Computed values

Si(100)-(2×1) with H-Si-Si-H surface dimers (one H per dimer atom), B2H6 adsorbed, 1.18 nm² cell, gas at 10 Pa
functional: transition-state theory on rev-vdW-DF2//r2SCAN+rVV10
remark: not checked against measurements
log10 of the equilibrium fractional coverage of the molecular (non-dissociated) precursor state at 250 °C, ignoring its reactions: -8.9

methylated amorphous SiO2 as a model for SiOCH, with 2.8 Si–CH3 nm⁻² and 1.4 OH nm⁻², B2H6 adsorbed, 1.45 nm² cell, gas at 10 Pa
functional: transition-state theory on ωB97M-V//r2SCAN+rVV10
remark: not checked against measurements; one patch of a glass that a learned potential made; the slab may have a lower form
log10 of the equilibrium fractional coverage of the molecular (non-dissociated) precursor state at 250 °C, ignoring its reactions: -6.9

bare Cu(111), RuO4 adsorbed on a full inhibitor layer of 1,3-dimethylimidazol-2-ylidene (bound by IMe → C5H7N2* + ½ H2; 3.4 per nm²), 1.48 nm² cell, gas at 10 Pa
functional: transition-state theory on rev-vdW-DF2//r2SCAN+rVV10
remark: not checked against measurements; the inhibitors move aside, over an unknown barrier; with estimated vibrations
log10 of the equilibrium fractional coverage of the molecular (non-dissociated) precursor state at 250 °C, ignoring its reactions: 0.0

OH-terminated amorphous Al2O3 (7.2 OH nm⁻²), bis(cyclopentadienyl)dimethylhafnium adsorbed, 1.11 nm² cell, gas at 10 Pa
functional: transition-state theory on rev-vdW-DF2//r2SCAN+rVV10
remark: not checked against measurements; includes a surface proton's move; one patch of a glass that a learned potential made; the slab has a lower form
log10 of the equilibrium fractional coverage of the molecular (non-dissociated) precursor state at 250 °C, ignoring its reactions: -9.2

bare tungsten(110), tetrakis(ethylmethylamido)hafnium adsorbed on a full inhibitor layer of aniline (bound by aniline → C6H6N* + ½ H2; 2.0 per nm²), 1.48 nm² cell, gas at 10 Pa
functional: transition-state theory on r2SCAN+rVV10
remark: not checked against measurements; with estimated vibrations
log10 of the equilibrium fractional coverage of the molecular (non-dissociated) precursor state at 250 °C, ignoring its reactions: -6.2

amorphous Si3N4 with 4.3 NH2 and 4.3 NH per nm², HfCl4 adsorbed on a full inhibitor layer of butylamine (bound by BuNH2 → C4H11N*; 1.7 per nm²), 1.16 nm² cell, gas at 10 Pa
functional: transition-state theory on HSE06-D3(BJ)//r2SCAN+rVV10
remark: not checked against measurements; one patch of a glass that a learned potential made; the slab has a lower form; with estimated vibrations
log10 of the equilibrium fractional coverage of the molecular (non-dissociated) precursor state at 250 °C, ignoring its reactions: 0.0

bare cobalt(0001), H2 adsorbed on a full inhibitor layer of bis(dimethylamino)dimethylsilane (bound by SiMe2(NMe2)2 → SiC6H17N2* + ½ H2; 0.7 per nm²), 1.47 nm² cell, gas at 10 Pa
functional: transition-state theory on optB88-vdW//r2SCAN+rVV10
remark: r2SCAN+rVV10 missed its lab check on layers' densities and losses; includes a rearrangement of the surface
log10 of the equilibrium fractional coverage of the molecular (non-dissociated) precursor state at 250 °C, ignoring its reactions: -9.7

bare molybdenum(110), tricarbonyl(trimethylenemethane)ruthenium adsorbed on a full inhibitor layer of butylphosphonic acid (bound by BuPO3H2 → PC4H10O3* + ½ H2; 5.9 per nm²), less one molecule per cell,, 1.54 nm² cell, gas at 10 Pa
functional: transition-state theory on r2SCAN+rVV10
remark: not checked against measurements; the reference layer relaxed to a lower form; with estimated vibrations
log10 of the equilibrium fractional coverage of the molecular (non-dissociated) precursor state at 250 °C, ignoring its reactions: -10.6

TiN (100), bare, tricarbonyl(2,3-dimethylbutadiene)ruthenium adsorbed on a full inhibitor layer of pyridine (bound by pyridine → C5H4N* + ½ H2; 4.5 per nm²), 1.78 nm² cell, gas at 10 Pa
functional: transition-state theory on rev-vdW-DF2//r2SCAN+rVV10
remark: not checked against measurements; its electronic state is in doubt; with estimated vibrations
log10 of the equilibrium fractional coverage of the molecular (non-dissociated) precursor state at 250 °C, ignoring its reactions: -11.2

amorphous HfO2 with 6.7 OH per nm², bis(ethylcyclopentadienyl)ruthenium adsorbed on a full inhibitor layer of acetic acid (bound by AcOH + OH* → C2H3O2* + H2O; 6.7 per nm²), less one molecule per cell,, 1.19 nm² cell, gas at 10 Pa
functional: transition-state theory on r2SCAN+rVV10
remark: not checked against measurements; one patch of a glass that a learned potential made; with estimated vibrations
log10 of the equilibrium fractional coverage of the molecular (non-dissociated) precursor state at 250 °C, ignoring its reactions: -8.6

bare ruthenium(0001), pentakis(dimethylamido)tantalum adsorbed on a full inhibitor layer of acetylacetone (enol) (bound by Hacac → C5H7O2* + ½ H2; 2.5 per nm²), less one molecule per cell,, 1.57 nm² cell, gas at 10 Pa
functional: transition-state theory on rev-vdW-DF2//r2SCAN+rVV10
remark: not checked against measurements; with estimated vibrations
log10 of the equilibrium fractional coverage of the molecular (non-dissociated) precursor state at 250 °C, ignoring its reactions: -7.7